Q: What does r2SCAN give for the recoil ejection of O from the surface of initially clean Al(111) surface with O at a coverage of 14.5 × 10¹⁴ cm⁻² (kick along the outward normal to the O atom, which has 3 O-Al bonds to the surface and is outermost, 0.83 nm² cell at 0 K)?
A: The mean oxygen-aluminum bond length to the surface before the kick is 1.78 angstrom, the Bader charge on the kicked O atom before the kick is -1.70 e and the average Bader charge on the bonded Al neighbours prior to recoil is 2.00 e.